Calculated properties

Within GGA-PBEsol, the band of the O-C stretch of CH3 bonded to O (one mode per cell) at the reacting site after the step O-H* + Hf(MeCp)2Me(OMe) → O-Hf(MeCp)Me(OMe)* + MeCpH on Q³ α-cristobalite SiO$_{2}$(101) surface (4.9 SiOH nm⁻²) (1.6 nm² per periodic cell) (remark: not checked against measurements; the product may have lower forms; rough, from few k-points) is found to have a sum of the two in-plane components of the infrared intensity per cell of 91 km/mol.